gaseous SiH2MeCl⁻, doublet, anion of: chloro(methyl)silane by ωB97X-D3(BJ) (remark: the ion is at best metastable) → largest C–Si–H bond angle 107 °, narrowest Cl–Si–H angle 92 °, largest Cl–Si–H bond angle 160 °, θ_H-Si-H 100 °